Computed values

MACE-MPA-0 (machine-learned potential) run on YScSb [P4/nmm] (remark: without LO-TO splitting) finished: top zone-centre optical mode = 218 cm⁻¹
PET-OMat-S (machine-learned potential) run on Ni4SrP2 [P42/mnm, tetragonal] (remark: without LO-TO splitting) finished: top zone-centre optical mode = 346 cm⁻¹
PET-OMAD-S (machine-learned potential) run on Au2CuTe4 [C2/m, monoclinic] (remark: without LO-TO splitting) finished: top zone-centre optical mode = 165 cm⁻¹
DFT (PBEsol) run on La5NS4 [I4/mmm, tetragonal] (remark: without LO-TO splitting) finished: top zone-centre optical mode = 303 cm⁻¹
DFT (PBEsol) run on Sr2Cu3Al6 [P-62m] (remark: without LO-TO splitting) finished: top zone-centre optical mode = 347 cm⁻¹
DFT (PBEsol) run on Hg4CdSeTe4 [Imm2, orthorhombic] (remark: without LO-TO splitting) finished: top zone-centre optical mode = 153 cm⁻¹
DFT (PBEsol) run on Nb3W2Mo4 [P-3m1] (remark: without LO-TO splitting) finished: top zone-centre optical mode = 258 cm⁻¹
SevenNet-l3i5 (machine-learned potential) run on InCa3N3 [Cmcm, orthorhombic] (remark: without LO-TO splitting) finished: top zone-centre optical mode = 543 cm⁻¹
MACE-MPA-0 (machine-learned potential) run on In3Hf5 [P4/mmm, tetragonal] (remark: without LO-TO splitting) finished: top zone-centre optical mode = 139 cm⁻¹
MACE-MPA-0 (machine-learned potential) run on Ga2Au2HfLa [P-6m2, hexagonal] (remark: without LO-TO splitting) finished: top zone-centre optical mode = 198 cm⁻¹
PET-MAD-S 1.6 (machine-learned potential) run on AlAg4Sc5 [P4/mmm, tetragonal] (remark: without LO-TO splitting) finished: top zone-centre optical mode = 284 cm⁻¹
DFT (PBEsol) run on TaCs2F2Br4 [C2/m, monoclinic] (remark: without LO-TO splitting) finished: top zone-centre optical mode = 589 cm⁻¹
PET-OMAD-S (machine-learned potential) run on ZnAuLa2Si2 [P-6m2, hexagonal] (remark: without LO-TO splitting) finished: top zone-centre optical mode = 312 cm⁻¹
DFT (PBEsol) run on ZnNi2Y3 [P4/mmm, tetragonal] (remark: without LO-TO splitting) finished: top zone-centre optical mode = 185 cm⁻¹
MEAM (force field) run on Ni3CoFe [Cmcm, orthorhombic] (remark: without LO-TO splitting) finished: top zone-centre optical mode = 301 cm⁻¹
MACE-MPA-0 (machine-learned potential) run on CdInPSe [R3m] (remark: without LO-TO splitting) finished: top zone-centre optical mode = 279 cm⁻¹